crystal, space group, case, method, result
MnCN₂, #194, cell parameters taken from CoCN₂, r2SCAN, elastic stiffness coefficient c44 -48.92 GPa; largest single-site spin moment (m_max) 3.855 μ_B
Nb₂Ir₃Ru₃ intermetallic, #164, -, MACE-MPA-0 (machine-learned potential), elastic stiffness coefficient c44 111.9 GPa; ν_VRH 0.313; longitudinal sound velocity v_l (polycrystalline) 5.822 km s⁻¹; aggregate shear-wave velocity V_S 3.040 km s⁻¹; Debye temperature (elastic) 410.1 K
filled β-cristobalite-type CsTaN₂, -, -, PBEsol, elastic stiffness coefficient c44 43.90 GPa; ν_VRH 0.365; longitudinal sound velocity v_l (polycrystalline) 4.843 km s⁻¹; aggregate shear-wave velocity V_S 2.232 km s⁻¹; Debye temperature (elastic) 267.7 K
Ga₃Al₅N₇Sb, #156, -, PET-MAD-S 1.6 (machine-learned potential), elastic stiffness coefficient c44 7.11 GPa; ν_VRH 0.356
Mo2CrN, P63/mmc, -, SevenNet-0 (machine-learned potential), elastic stiffness coefficient c44 4.66 GPa; ν_VRH 0.451
MgCo2Zn3Si2, P3m1, -, PET-OMat-S (machine-learned potential), elastic stiffness coefficient c44 70.23 GPa; ν_VRH 0.236; longitudinal sound velocity v_l (polycrystalline) 5.945 km s⁻¹; aggregate shear-wave velocity V_S 3.494 km s⁻¹; Debye temperature (elastic) 479.5 K
W₃Pt₂Ni intermetallic, #123, -, PET-OMat-S (machine-learned potential), elastic stiffness coefficient c44 166.7 GPa; ν_VRH 0.304; longitudinal sound velocity v_l (polycrystalline) 4.808 km s⁻¹; aggregate shear-wave velocity V_S 2.549 km s⁻¹; Debye temperature (elastic) 345.1 K
Hf₄N₂O₅, #108, -, MACE-MPA-0 (machine-learned potential), elastic stiffness coefficient c44 84.72 GPa; ν_VRH 0.283; longitudinal sound velocity v_l (polycrystalline) 5.851 km s⁻¹; aggregate shear-wave velocity V_S 3.220 km s⁻¹; Debye temperature (elastic) 469.8 K